Calculated properties

| Formula | Case | Theory | Remark | Segregation energy from its most stable form, which pushes one Co off its site into an interstice, in bulk CoSi2 (negative if bound) [eV] |
|---|---|---|---|---|
| F interstitial at the coincidence-lattice interface between Si-terminated CoSi2(111) and Ru(0001) | most stable interstitial site that displaces no host atom, one solute atom per 0.86 nm², matched at 7:13 surface cells, rotated by 5.2°, Ru strained by 2% and 2% | DFT (r2SCAN) | not checked against measurements; an idealized interface, with no sites tried inside the Ru | 0.05 |